When the gas-phase reaction YCp3(OMe2) → YCp3 + Me2O is calculated with PBE0-D3(BJ) (remark: not checked against measurements), the bond strength as the dissociation enthalpy at T = 298 K is 42.7 kJ/mol and the entropy change of the reaction at 298 K and 1 bar is 152 J/(mol K).
We ran r2SCAN-D4//PBE0-D3(BJ) on the gas-phase reaction SiMe3(OiPr) → SiMe3 + OiPr (remark: not checked against measurements) and found that its bond strength as the dissociation enthalpy at T = 298 K is 464.0 kJ/mol.
When the gas-phase reaction Mo(PF3)5 → Mo(PF3)4 + PF3 is calculated with ωB97M(2)//PBE0-D3(BJ) (remark: this method missed its lab check), the bond strength as the dissociation enthalpy at T = 298 K is 167.8 kJ/mol.
We ran CCSD(T)//PBE0-D3(BJ) on the gas-phase reaction CrCl → Cr + Cl (remark: a large T1 diagnostic) and found that its bond strength as the dissociation enthalpy at T = 298 K is 370.1 kJ/mol.
We ran CCSD(T)//PBE0-D3(BJ) on the gas-phase reaction In(tfac) → In + tfac (tfac: trifluoroacetylacetonato) (remark: not checked against measurements; spin-orbit coupling is treated only roughly) and found that its bond strength as the dissociation enthalpy at T = 298 K is 385.8 kJ/mol.
We ran ωB97M-V//PBE0-D3(BJ) on the gas-phase reaction Ru(dmap)3 → Ru(dmap)2 + dmap (dmap: 1-dimethylamino-2-propoxo) (remark: not checked against measurements; a ground state's spin is unsure) and found that its bond strength as the dissociation enthalpy at T = 298 K is 276.4 kJ/mol, its Gibbs energy change on reaction at 298 K and 1 bar is 201 kJ/mol, its Gibbs energy change on reaction at 500 K and 1 bar is 151 kJ/mol and its Gibbs energy change on reaction at 700 K and 1 bar is 101 kJ/mol.
When the gas-phase reaction WCl5(NEtMe) → WCl5 + NEtMe is calculated with PBE0-D3(BJ) (remark: not checked against measurements; spin-orbit coupling is treated only roughly), the bond strength as the dissociation enthalpy at T = 298 K is 198.4 kJ/mol and the entropy change of the reaction at 298 K and 1 bar is 199 J/(mol K).
We ran r2SCAN-D4//PBE0-D3(BJ) on the gas-phase reaction ZrCp(NMe2)3 → ZrCp(NMe2)2 + NMe2 (remark: not checked against measurements) and found that its bond strength as the dissociation enthalpy at T = 298 K is 325.3 kJ/mol.
When the gas-phase reaction Hf(OMe)4 → Hf(OMe)3 + OMe is calculated with PBE0-D3(BJ) (remark: not checked against measurements), the bond strength as the dissociation enthalpy at T = 298 K is 461.8 kJ/mol and the entropy change of the reaction at 298 K and 1 bar is 206 J/(mol K).
We ran ωB97M(2)//PBE0-D3(BJ) on the gas-phase reaction VO(NEt2)3 → VO(NEt2)2 + NEt2 (remark: not checked against measurements) and found that its bond strength as the dissociation enthalpy at T = 298 K is 316.1 kJ/mol.
When the gas-phase reaction Al(NH2)(NMe2)2 → Al(NMe2)2 + NH2 is calculated with CCSD(T)//PBE0-D3(BJ) (remark: not checked against measurements), the bond strength as the dissociation enthalpy at T = 298 K is 445.1 kJ/mol.
When the gas-phase reaction InH2Cl → InHCl + H is calculated with PBE0-D3(BJ) (remark: not checked against measurements), the bond strength as the dissociation enthalpy at T = 298 K is 276.7 kJ/mol and the entropy change of the reaction at 298 K and 1 bar is 119 J/(mol K).